Simulation summary

beta-gallium oxide (space group No. 12), $\mathrm{Li_{Ga}}$-$\mathrm{Ti_{Ga}}$ associate, in its lowest form at each charge | DFT-HSE06 (remark: the supercell may bias an open shell's anisotropy; not checked against measurements) | strain derivative of the formation energy in charge state 0 under tensile biaxial strain in the (001) plane: -68 meV/% | strain derivative of the defect formation energy under uniaxial tension along [100], charge state 0: -45 meV/%
inverse spinel zinc orthostannate (space group No. 91), point defect $\mathrm{As_{i}}$, with the pure elements as reservoirs | DFT-HSE06 (remark: a lower state may be missing; not checked against measurements) | charge-state +3 formation energy (E$_{F}$ at the VB maximum): -3.41 eV | charge-state +1 formation energy (E$_{F}$ at the VB maximum): 2.32 eV
interstitial H near the interface of nitrided SiO2 on Si0.75Ge0.25(110) strained to Si, 0.5 Å into the amorphous SiO2 from interface 1, bonded to 1 N at charge +1, bonded to 1 Si at charge -1 | DFT-HSE06 (remark: one site in one model; one charge is only metastable; this method missed its lab check) | +1/-1 trap level above the Si$_{0.75}$Ge$_{0.25}$ valence band edge: 1.03 eV | E$_{C}$ − E$_{t}$ (+1/-1, Si$_{0.75}$Ge$_{0.25}$): -0.13 eV | +1/-1 trap level above the valence band edge of amorphous SiO$_{2}$: 4.81 eV | trap depth below the conduction band of amorphous SiO$_{2}$, +1/-1 transition: 2.66 eV
baddeleyite-type hafnium oxide, $\mathrm{Ca_{Hf}}$-$\mathrm{Nb_{Hf}}$ associate, charge -2, spin 1/2, about C1 symmetry, nucleus: Hf with 7 O at 2.05 to 2.24 Å, 3.41 Å from the atom with the most spin | DD-PBE0 on HSE06 geometries | Voronoi atomic spin population ρ: 0.005 electrons
slab of hexagonal wurtzite ZnO(0001) in contact on both sides with the Mo-terminated surface of short-circuited MoN(0001) electrodes, 8 cation planes thick, NiAs-type MoN strained to fit the film, single domain | PBEsol with a finer k-mesh on r2SCAN+rVV10 geometries (remark: the same calculation in r2SCAN+rVV10 missed its lab check; an interface reacted; a band edge is near the Fermi level in r2SCAN+rVV10, so carriers may spill into the film; includes any change in the interface's bonding) | Φ$_{n}$(P away from electrode) − Φ$_{n}$(P toward electrode): 0.28 eV
the reaction NiCp2(g) + 20 H2O(g) → Ni(s) + 10 CO2(g) + 25 H2(g) | r2SCAN+rVV10//rev-vdW-DF2 (remark: this method missed its lab check, putting depositions too far uphill) | electronic energy of reaction: 9.18 eV | Gibbs free energy of reaction at 200 °C and 1 bar partial pressure of each gas: -1.97 eV | Gibbs free energy of reaction at 300 °C and 1 bar partial pressure of each gas: -3.39 eV | Gibbs free energy of reaction at 400 °C and 1 bar partial pressure of each gas: -4.88 eV
HCO adsorbed on the Rh(211) surface with 1.7 preadsorbed EtCp ligands per nm², 1.78 nm² cell | rev-vdW-DF2 | shortest C–Rh bond length between adsorbate and surface: 1.91 Å | shortest O–Rh bond length between adsorbate and surface: 2.13 Å | C–H bond length in the adsorbate: 1.12 Å | C–O bond length in the adsorbate: 1.26 Å
silicon carbodiimide nitride (space group No. 41), point defect $\mathrm{Ta_{i}}$, with the pure elements as reservoirs | DFT-HSE06 (remark: a lower state may be missing; a hybrid suits this metal reservoir poorly; not checked against measurements) | defect formation energy at mid-gap: 2.33 eV | most stable charge state with the Fermi level at midgap: -1 e | charge-state +4 formation energy (E$_{F}$ at the VB maximum): -2.29 eV | charge-state +3 formation energy (E$_{F}$ at the VB maximum): -2.20 eV | charge-state +2 formation energy (E$_{F}$ at the VB maximum): -1.62 eV | charge-state +1 formation energy (E$_{F}$ at the VB maximum): -0.15 eV
β-Si3N4 (space group P63/m), B on Si's site next to Ti on Si's site, in its lowest form at each charge | DFT-HSE06 (remark: the supercell may bias an open shell's anisotropy; not checked against measurements) | defect level E(0/-1) − E$_{v}$, hydrostatic strain with ΔV/V₀ = -1.5%: 0.780 eV | defect level E(0/-1) − E$_{v}$, hydrostatic strain with ΔV/V₀ = +1.5%: 0.785 eV | CTL (0/-1) referenced to the valence band edge, -2% in-plane biaxial strain on (001): 0.618 eV | CTL (0/-1) referenced to the valence band edge, +2% in-plane biaxial strain on (001): 0.962 eV | defect level E(0/-1) − E$_{v}$ in the most stable orientation, uniaxially stressed along [100] to -1% strain: 0.763 eV | defect level E(0/-1) − E$_{v}$ in the most stable orientation, uniaxially stressed along [100] to +1% strain: 0.814 eV
HfO$_{2}$ (monoclinic, (010) orientation) between TiN(001) electrode layers, O atom (bonded to 1 Mg at 1.92 Å, 1 Hf at 1.95 Å and 1 Ti at 1.96 Å; bonded to the added Mg; 2.0 Å into the monoclinic HfO2(010) from the electrode's outer plane) at Mg on Hf's site (3.2 Å into the monoclinic HfO2(010) from the electrode's outer plane) in a stack | LAK ΔSCF on r2SCAN geometries (remark: atoms' shifts narrowly missed their lab check; one small model of the interface; the stack has a lower, rebuilt form) | O 1s core-level shift relative to the same atom in the defect-free structure: -0.77 eV
w-aluminum nitride, point defect $\mathrm{Cr_{Al}}$, net spin 4 μB at charge -1 and 5 μB at charge -2 | DFT-r2SCAN (remark: such values missed their lab check) | emission linewidth at 0 K for hole capture by the -2 charge state: 0.50 eV
fluorinated m-ZrO$_{2}$(-111) with 18.0 F/nm², ligand transfer F* + Sn(acac)2 → acac* + SnF(acac), which hands acac to a top Zr atom (originally bonded to 5 F and 3 O), 1.33 nm² cell | RPBE//r2SCAN+rVV10 (remark: r2SCAN+rVV10 missed its lab check on barriers; a lower path may exist; a more strongly bound state lies off this path; the saddle covers only part of the step; the starting site has a lower form; the surface is metastable, as it has a lower form) | overall barrier including desorption (largest rise from any state to a later one): 1.09 eV
bare (111) slab of bixbyite-phase In$_{2}$O$_{3}$, surface In atom (bonded to 5 O, and to F of the adsorbate; 0.9 Å below the adsorbate-free surface's top heavy atom) beside reacted WF6 (split into F5W (on In and O) and F (on In)), coverage 0.56 per nm² | HSE06 ΔSCF on r2SCAN+rVV10 geometries (remark: its lab check passed, but had no case like this; its calibration, in a metal, may not carry over; other products may be lower) | In 3d5/2 core-level binding energy (CLBE, from the surface's pre-adsorption vacuum level, aligned to one measured peak): 449.27 eV
amorphous gallium zinc oxide with an atomic Ga:Zn ratio of 5:1, H atom (neighbours Ga at 1.62 Å (which has 4 O), Ga at 1.80 Å (3 O); nearest O at 2.52 and 2.63 Å) at an O vacancy holding one H (charge 0; as H on metal; the missing O was bonded to 3 Ga and 1 Zn; nearest metals Ga at 1.6 Å, Ga at 1.9 Å, Ga at 2.0 Å, Zn at 2.6 Å and Ga at 3.5 Å) | LAK on r2SCAN geometries (remark: not checked against measurements; a learned potential made the glass; this form is never the stable one in HSE06) | ¹H isotropic hyperfine coupling constant: 113 MHz | smallest-magnitude principal value of the ¹H hyperfine tensor: 104 MHz | principal ¹H hyperfine coupling constant of intermediate magnitude: 107 MHz | ¹H A-tensor principal value (largest by absolute value): 128 MHz
silicon-doped AlSb (F-43m) with a dopant concentration of 2.7×10²⁰ atoms/cm³ (1.56% of the antimony replaced), periodic array of neutral dopants, at the undoped r2SCAN+rVV10 lattice, site symmetry -43m | DFT-r2SCAN (remark: not checked against measurements) | average distance from Si to its nearest neighbors: 2.453 Å | shift of Si away from its nominal lattice site: 0.00 Å | avg. NN bond length of the replaced host atom (undoped): 2.667 Å
hydrogen-doped anatase TiO$_{2}$ (I41/amd), 3.12% O-site substitution, 1.8×10²¹ cm⁻³, periodic array of neutral dopants, at the undoped r2SCAN lattice, no spin-orbit coupling | DFT-r2SCAN (remark: not checked against measurements) | dopant scattering strength for electrons 0.12 eV from the band edge at scattering vector 0.66 Å⁻¹, as rms matrix element times cell volume: 10 eV Å³